We ran ωB97X-D3(BJ) on the gas-phase protolysis Ir(EtCp)(CO)2 + HI → IrI(CO)2 + EtCpH (EtCpH: 1-ethylcyclopentadiene) and found that its new Ir–I bond length in the first product is 2.52 Å, its Ir-I Mayer BO (bond formed, product 1) is 1.04, its Hirshfeld charge q(Ir) in the first product is 0.05 e, its newly formed H–C bond distance in product 2 is 1.11 Å and its Mayer bond index for the H-C bond formed in the second product is 0.92.